crystal & system & theory & remark & X-ray absorption onset E$_{onset}$ at the O K edge (0.25 Mb criterion) [eV] & E$_{centroid}$ (O K-edge XAS, 528–548 eV) [eV] & O K-edge XAS peak position (1st of 2 peaks) [eV] & O K-edge XAS peak position (peak 2 of 2) [eV] \\
\hline
a-InGaZnO$_{4}$ at a low density of 4.75 g/cm³ & O atom (of a hydroxyl; neighbours Zn at 2.01 Å (which has 4 O), Ga at 2.15 Å (5 O), In at 2.30 Å (5 O); H at 0.993 Å; 0.99 Å from the defect) at interstitial H (charge +1; as a hydroxyl; nearest metals Zn at 2.5 Å, Ga at 2.6 Å, Zn at 2.6 Å, In at 2.6 Å and In at 2.8 Å), 1 eV broadening applied, energy calibrant: measured ZnO peak & r2SCAN with half a core hole & such values missed their lab check; a learned potential made the glass & 533.80 & 539.96 & 535.4 & 539.8 \\